Calculated properties

HfZrTiPd2Ni2As4 in No. 6 by SG4 → mixing energy relative to Zr2TiPd2Ni2As4 and Hf2TiPd2Ni2As4 in the Pm structure 0.662 meV per atom